Computed values

Formula, Space group, Case, Theory, Remark, Isotropic ²⁹Si hyperfine coupling a [MHz], Axial ²⁹Si hyperfine coupling b (A∥ = a + 2b) [MHz]
beta-Si₃N₄, -, "interstitial Au (Auᵢ), charge -2, spin 1/2, about Cs symmetry, nucleus: Si with 5 N at 1.73 to 2.05 Å, 3.58 Å from the atom with the most spin", PBEsol on HSE06 geometries, this charge is never the stable one; the isotropic part lacks core polarization, -19.5, -2.64
diamond cubic Si, "Fd3̄m, No. 227", "defect pair of a substitutional Zn dopant and a substitutional As dopant (ZnSi–AsSi), charge 0, spin 1/2, about Cs symmetry, nucleus: Si with 3 Si at 2.33 to 2.36 Å and 1 Zn at 2.41 Å, with the most spin, mean of 2 alike", DD-PBE0 on HSE06 geometries, the isotropic part lacks core polarization, -53.8, -19.2
4H-SiC, -, "Cl substitutional on C (ClC), 4H polytype, charge +2, spin 1/2, on the hexagonal site of C, about Cs symmetry, nucleus: Si with 4 C at 1.87 to 1.90 Å, 3.15 Å from the atom with the most spin, mean of 2 alike", PBEsol on HSE06 geometries, the isotropic part lacks core polarization, -23.8, -1.40
α-quartz SiO₂, "P3₂21, No. 154", "defect pair of a vacancy on the O sublattice and a vacancy on the O sublattice (VO–VO), charge +1, spin 1/2, about C1 symmetry, nucleus: Si with 2 O at 1.64 Å and 1 Si at 2.41 Å, with the most spin", HSE06, this charge is never the stable one; the isotropic part lacks core polarization, -710, -64.4